DFT results

Crystal & Space group & Case & Theory & Remark & Result \\
\hline
vacancy-mediated diffusion of substitutional Cl paired with a vacancy on the Ru sublattice along the Σ3 (111)[1-10] symmetric tilt boundary of CsCl-type RuAl & - & - & r2SCAN & not checked against measurements; may depend on the cell's width & migration barrier (along [1-10]) 2.95 eV; migration barrier (along [11-2]) 2.95 eV; migration barrier in the easiest direction minus the bulk's 0.66 eV; migration barrier in the easiest direction minus the bulk's, plus the segregation energy -2.47 eV \\
CoSi2 & Fm-3m & Ga migration by the vacancy mechanism, on Si's site, paired with a vacancy of Si & optB86b-vdW on r2SCAN geometries & not checked against measurements; a structure wasn't relaxed in its final electronic state; a saddle isn't fully relaxed; an upper bound; activation energies built on it missed their lab check & migration barrier (in all three dimensions) 1.56 eV; top of the highest hop in which the guest moves (above the lowest guest-vacancy pair) 0.97 eV \\
hexagonal pentatitanium trisilicide & P63/mcm, no. 193 & migration of the indium interstitial & RPBE on r2SCAN geometries & not checked against measurements; a structure wasn't relaxed in its final electronic state & migration barrier (along [001]) 2.30 eV; upper bound on the migration barrier (in all three dimensions) 4.91 eV; solution energy at the highest saddle (against bulk In) 4.17 eV; energy of the true interstitial above the lowest form, where it takes a host atom's site 1.01 eV; migration barrier as a true interstitial, never resting on a host atom's site 1.29 eV \\
gallium(III) arsenide & - & migration of the potassium interstitial, path: the lowest for long-range travel, charge +1 & r2SCAN & - & migration barrier 1.34 eV \\
RhSi & Pnma & Pt migration by the vacancy mechanism, on Si's site, paired with a vacancy of Si, axes b < a < c & r2SCAN & not checked against measurements; an upper bound; activation energies built on it missed their lab check & migration barrier (along [010]) 0.66 eV; upper bound on the migration barrier (in all three dimensions) 1.94 eV; top of the highest hop in which the guest moves (above the lowest guest-vacancy pair) 0.05 eV \\
tetragonal AlTiN2 & I41/amd, no. 141 & migration of the iron interstitial, ordered alloy & PBEsol on r2SCAN geometries & not checked against measurements & migration barrier (along [100]) 0.89 eV; migration barrier (in all three dimensions) 1.03 eV; solution energy at the highest saddle (against bulk Fe) 7.48 eV \\
hexagonal tungsten carbide & P-6m2, no. 187 & rhodium diffusion by exchange with a vacancy, W-site substitutional–vacancy pair, vacancy also on the W site & RPBE on r2SCAN geometries & not checked against measurements; activation energies built on it missed their lab check & migration barrier (within the (001) plane) 3.84 eV; upper bound on the migration barrier (in all three dimensions) 4.15 eV; top of the highest hop in which the guest moves (above the lowest guest-vacancy pair) 3.53 eV \\
diffusion of the pair of substitutional S and a vacancy on Ni sites along the (011) twin boundary in MnP-type NiSi & - & - & PBEsol & not checked against measurements & migration barrier (along [01-1]) 2.29 eV \\
TiSi2 & Cmcm & Zn migration by the interstitial mechanism, axes a < c < b & PBEsol on r2SCAN geometries & not checked against measurements & migration barrier (along [100]) 1.61 eV; migration barrier (within the (010) plane) 1.65 eV; migration barrier (in all three dimensions) 2.48 eV; solution energy at the highest saddle (against bulk Zn) 5.24 eV \\
cubic ruthenium monosilicide & Pm-3m, no. 221 & migration of the vanadium interstitial & r2SCAN & not checked against measurements; a lower path may be missing & migration barrier (in all three dimensions) 0.72 eV; solution energy at the highest saddle (against bulk V) 7.25 eV; migration barrier as a true interstitial, never resting on a host atom's site 0.32 eV \\
cubic nickel monoaluminide & Pm-3m, no. 221 & calcium diffusion by exchange with a vacancy, starting from Ca_Ni + V_Ni, lowest-energy pair with Ca moved to the Al site & r2SCAN & not checked against measurements; an upper bound; activation energies built on it missed their lab check & migration barrier (in all three dimensions) 2.88 eV; top of the highest hop in which the guest moves (above the lowest guest-vacancy pair) 0.74 eV \\
diffusion of the pair of substitutional Sb and a vacancy on Si sites along the coincidence interface of tetragonal WSi2(110) with Ti-terminated TiN(111) & - & 4:9 lattice match, 0.2° rotation, strains of 1.2% and 0.4% in TiN & PBEsol & the same calculation in r2SCAN missed its lab check; an idealized interface & migration barrier (along [-111]) 2.62 eV; migration barrier (in the plane, perpendicular to [-111]) 2.62 eV; migration barrier in the easiest direction minus the bulk's 1.56 eV; migration barrier in the easiest direction minus the bulk's, plus the segregation energy 0.47 eV \\